DFT results

[ωB97X-D3(BJ)] gaseous Fe(CO)4(SMe2), name: tetracarbonyl(dimethyl sulfide)iron: ZPE = 3.083 eV
[ωB97X-D3(BJ)] gaseous AlCl2(SH)⁺, doublet, cation of: dichloro(sulfanyl)aluminium: ZPE = 0.327 eV, smallest harmonic wavenumber = 51 cm⁻¹, highest harmonic frequency = 2674 cm⁻¹
[ωB97X-D3(BJ)] gaseous Ta(NtBu)(NEt2), name: (tert-butylimido)(diethylamido)tantalum: ZPE = 7.254 eV
[ωB97X-D3(BJ)] gaseous WF4⁺, doublet, cation of: tungsten tetrafluoride: ZPE = 0.256 eV, smallest harmonic wavenumber = 166 cm⁻¹, highest harmonic frequency = 820 cm⁻¹
[ωB97X-D3(BJ)] gaseous As(SiMe3)Cl2, name: dichloro(trimethylsilyl)arsine: ZPE = 3.140 eV
[ωB97X-D3(BJ)] gaseous HONO⁺, doublet, cation of: nitrous acid: ZPE = 0.572 eV
[ωB97X-D3(BJ)] gaseous Pt(PF3)2, name: bis(trifluorophosphine)platinum: ZPE = 0.577 eV
[ωB97X-D3(BJ)] gaseous Ga(OMe)⁺, doublet, cation of: methoxogallium: ZPE = 1.000 eV, smallest harmonic wavenumber = 59 cm⁻¹, highest harmonic frequency = 3154 cm⁻¹
[ωB97X-D3(BJ)] gaseous MgCp⁻, singlet, anion of: (cyclopentadienyl)magnesium: ZPE = 2.246 eV
[ωB97X-D3(BJ)] gaseous CHF=CF⁺, singlet, cation of: 1,2-difluorovinyl radical (remark: a ground state's spin is unsure): ZPE = 0.660 eV, smallest harmonic wavenumber = 195 cm⁻¹, highest harmonic frequency = 3090 cm⁻¹
[ωB97X-D3(BJ)] gaseous SiH(SH)⁺, doublet, cation of: hydrido(sulfanyl)silicon: ZPE = 0.461 eV
[ωB97X-D3(BJ)] gaseous SnH2(py), name: dihydrido(pyridine)tin: ZPE = 2.821 eV